Calculated properties

With GGA-PBEsol, we obtain for Fe2RuCo3Ni6 (Cm, no. 8) an electronic DOS in a window of about ±0.4 eV centered on the Fermi energy of 1.402 states/eV per atom, a spin polarization near EF of -31.71 %, a largest local magnetic moment (spin contribution) of 1.955 μB and an excess enthalpy over a mechanical mixture of R3m FeCoNi2 and R3m RuCoNi2 of -1.341 meV per atom.